DFT results

amorphous In-Ga-Zn oxide (In:Ga:Zn = 5:1:6), O atom (neighbours Zn at 2.02 Å (which has 4 O), In at 2.05 Å (4 O), In at 2.07 Å (4 O); 2.67 Å from the defect) at an O vacancy (charge +1; the missing O was bonded to 2 In and 2 Zn; nearest metals Zn at 2.1 Å, In at 2.1 Å, Zn at 2.2 Å, In at 2.3 Å and Ga at 3.7 Å) / r2SCAN (remark: not checked against measurements; a learned potential made the glass; the structure isn't a minimum in HSE06; it may ionize in a larger cell; this form is never the stable one in HSE06) / ¹⁷O isotropic hfcc -89.0 MHz / principal value of A(¹⁷O) with the smallest magnitude -71.0 MHz / ¹⁷O hyperfine principal value (intermediate in magnitude) -72.0 MHz / oxygen-17 principal hyperfine parameter A of largest magnitude -126 MHz
ferroelectric orthorhombic hafnium oxide, C on the O site (C$_\text{O}$), charge +2, at a 4-fold site of O, C1 symmetry, local vibrational mode: the highest of 2, mainly a stretch of O-C / r2SCAN / proportion of the vibrational mode's kinetic energy localised on the carbon of the defect 0.59 / squared amplitude of the normalised mass-weighted eigenvector on one O atom at a distance of 1.48 Å from the defect C 0.32 / squared amplitude of the normalised mass-weighted eigenvector on one O atom at a distance of 1.51 Å from the defect C 0.04